DFT results

According to BEEF-vdW, the (100) surface of Ag4AuIn (No. 65) (6.1 Å thick film) (remark: doubtful: it includes the strain energy of another functional's geometry) has a surface energy per unit area of 0.75 J m⁻². According to WC, AlAuTi (No. 216) (remark: doubtful: it includes the strain energy of another functional's geometry) has a ΔEf of -0.46 eV/atom. According to rev-vdW-DF2, the neutral C interstitial (C(i)) in B4ScY (No. 191) (24-atom host supercell) has an electronic density of states near the Fermi level (within about 0.4 eV) of 0.289 states/eV per atom. At the AM05 level, Ag on the Ni site (Ag(Ni)) in Al3NiTa2 (No. 166) (1 of 4 replaced) shows an electronic density of states near the Fermi level (within about 0.4 eV) of 0.491 states/eV per atom. According to SOGGA, AlPRu2 (No. 63) (remark: doubtful: it includes the strain energy of another functional's geometry) has a ΔEf of -0.64 eV/atom. According to OFR2, an ultrathin sheet of Mo2NbS2Se4 (No. 8) (2 ML) has an electronic density of states near the Fermi level (within about 0.2 eV) of 0.446 states/eV per atom. At the r²SCAN level, FeGe4La2 (No. 38) (remark: doubtful) shows an atomic volume of 22.4 Å^3/atom. At the PBEsol+DMFT level, CaCoGe2Ni (No. 119) shows a max. long-lived d moment (PM state) of 0.392 Bohr magnetons and a maximum instantaneous local moment of a d shell of 1.429 Bohr magnetons. At the LDA level, Cr on the vanadium site (Cr(V)) in MoSiV2 (No. 131) (1 of 16 replaced) (remark: doubtful: it includes the strain energy of another functional's geometry) shows a substitutional energy of 0.25 eV. According to r2SCAN+SOC, a neutral Y-site vacancy (V(Y)) in In4Y3 (No. 148) (28-atom simulation cell, Y-rich chemical potentials) (remark: doubtful: it includes the strain energy of another functional's geometry) has a defect formation energy of 1.42 eV. At the MACE-MPA-0 (machine-learned potential) level, As5Sb3Te6 (No. 6) shows a ΔEf of -0.03 eV/atom. At the LDA level, Fe on the Ir site (Fe(Ir)) (next to 3 Al and 6 Th) in AlIrTh (No. 157) (1 of 9 replaced) shows an electronic density of states near the Fermi level (within about 0.4 eV) of 0.696 states/eV per atom. At the GGA-PBEsol level, a neutral Ga-site vacancy (V(Ga)) (site 2 of 2) in ordered Ga0.75Al0.25N (No. 121) (32-atom host supercell) (remark: doubtful: the moment doesn't fit the electron count, so bands are partly filled on this k-mesh) shows a total magnetization of the cell of 0.875 Bohr magnetons and a maximum site-projected spin moment of 0.151 Bohr magnetons. According to HSE, In on the Sn site (In(Sn)) (site 1 of 6) in ordered Sn0.6Ge0.4 (No. 5) (1 of 18 replaced) has a substitutional energy of 0.35 eV. According to HSE, Sc on the Hf site (Sc(Hf)) in Hf2NbSi8Ti (No. 21) (1 of 8 replaced) has a substitutional energy of 0.45 eV. According to SevenNet-l3i5 (machine-learned potential), a neutral Ag-site vacancy (V(Ag)) (site 2 of 2) in Ag2CaSe4Te (No. 74) (32 atoms per supercell, pure elements as reference) has a defect formation energy of 0.17 eV.